DFT results

- bare beta-Ga2O3(010), ligand transfer O* + BBr3 → O-BBr2* + Br*, which hands Br to a top Ga atom (originally bonded to 3 O), 1.37 nm² slab cell: r2SCAN+rVV10 (remark: the surface is metastable, as it has a lower form) product-state length of the new Br-Ga bond 2.28 angstrom, product-state length of the new B-O bond 1.41 angstrom